{"compound": "RhRuTiZn", "system": "(110)-oriented film, with a thickness of about 9 Å", "method": "vdW-DF-cx", "computed band gap [eV]": 0.00}
{"compound": "Ta2Ru", "space_group": "P4/mmm", "system": "(110) surface, 4.5 Å film", "method": "r2SCAN+D3(BJ)", "work function [eV]": 4.52}
{"compound": "CaPd2Sn", "system": "(001)-oriented film, approximately 11 Å thick, indexed in the unit cell of the ordered structure", "method": "HSE", "computed band gap [eV]": 0.00}
{"compound": "MoNb14Ta", "space_group": "No. 123", "system": "V_Nb[0] center (site 3 of 5), 32-atom supercell", "method": "r2SCAN+SOC", "density of states within about 0.4 eV of the Fermi level [states/eV per atom]": 1.199}
{"compound": "ScGaN2", "space_group": "C2/m", "system": "(010) surface, 7.7 Å film", "method": "HSE12s", "remark": "doubtful: the cell's symmetry or starting geometry may have kept it from a lower structure", "computed band gap [eV]": 1.42}
{"compound": "MgPd4Pt", "space_group": "No. 65", "method": "HSE", "density of states within about 0.2 eV of the Fermi level [states/eV per atom]": 0.706}
{"compound": "Mo3N6TiZr2", "space_group": "No. 149", "system": "Zr_Mo[0] center (site 3 of 3), 36-atom supercell", "method": "GGA-PBEsol", "density of states within about 0.4 eV of the Fermi level [states/eV per atom]": 0.364}
{"compound": "CdS3Sn2", "space_group": "No. 44", "system": "Cd_i[0] center, 30-atom cell, chemical potentials of the pure elements", "method": "r2SCAN+rVV10", "formation energy [eV]": 1.05}